| Compound | Space group | Functional | Mean plasma frequency [eV] |
|---|---|---|---|
| Ca1 In4 Ir1 | No. 51 | r²SCAN, from the Fermi surface | 3.54 |
| Hf1 N2 Ta1 | No. 57 | r²SCAN, from the Fermi surface | 3.89 |
| MAX-phase Zr2GaC | - | r²SCAN, from the Fermi surface | 3.92 |
| B1 Sb3 Ti5 | No. 193 | r²SCAN, from the Fermi surface | 2.17 |
| Hg1 Li2 Tl1 | No. 123 | r²SCAN+rVV10, from the Fermi surface | 8.30 |
| La1 Li2 O7 Ta2 | No. 139 | r²SCAN, from the Fermi surface | 2.60 |
| Hf2MoIr | Fm-3m | r²SCAN, from the Fermi surface | 5.36 |
| Al1 Cu5 Pd4 | No. 2 | r²SCAN, from the Fermi surface | 5.92 |
| Nb3Ni2Si | Fd-3m | r²SCAN, from the Fermi surface | 1.64 |
| Nb2 Ru3 Zn1 | No. 164 | r²SCAN, from the Fermi surface | 2.38 |
| Co2 Fe1 | No. 123 | r²SCAN, from the Fermi surface | 6.90 |
| Mo1 Re3 | No. 225 | r²SCAN, from the Fermi surface | 10.10 |
| CrB-type YSi | No. 63 | r²SCAN, from the Fermi surface | 3.80 |
| Be2 Zr1 | No. 191 | r²SCAN, from the Fermi surface | 4.96 |
| InSbSe4 | P2/m | r²SCAN+rVV10, from the Fermi surface | 0.89 |
| Na1 S8 Sn4 | No. 216 | r²SCAN+rVV10, from the Fermi surface | 2.53 |
| C1 Si1 Ti2 | No. 194 | r²SCAN, from the Fermi surface | 4.78 |
| In2 Nb3 S2 Se4 | No. 187 | r²SCAN+rVV10, from the Fermi surface | 2.00 |
| Cd1 N1 Sc2 | No. 63 | r²SCAN, from the Fermi surface | 2.68 |
| Li1 Ni1 Sn2 | No. 160 | r²SCAN, from the Fermi surface | 5.83 |
| Ga1 Nb6 Sn1 | No. 200 | r²SCAN+rVV10, from the Fermi surface | 3.74 |
| Br5 Rb2 Tl2 | No. 46 | r²SCAN+rVV10, from the Fermi surface | 1.76 |
| In1 Sc1 Sn1 | No. 63 | r²SCAN+rVV10, from the Fermi surface | 4.77 |
| Ge1 Pt5 Zn1 | No. 123 | r²SCAN, from the Fermi surface | 5.28 |
| Mg1 Rh1 Sb1 | No. 216 | r²SCAN, from the Fermi surface | 6.72 |
| Sb3 Se1 Th2 | No. 99 | r²SCAN, from the Fermi surface | 4.59 |
| Mg2InSn3 | Cmmm | r²SCAN, from the Fermi surface | 7.32 |
| Hf1 N1 Ta2 | No. 129 | r²SCAN, from the Fermi surface | 4.77 |
| F1 O1 Ti1 | No. 123 | r²SCAN+rVV10, from the Fermi surface | 4.73 |
| C5 Ta2 Ti4 | No. 12 | r²SCAN, from the Fermi surface | 3.64 |
| CrB-type VB | No. 63 | r²SCAN, from the Fermi surface | 4.13 |
| HgBi2 | P-3m1 | r²SCAN+rVV10, from the Fermi surface | 4.71 |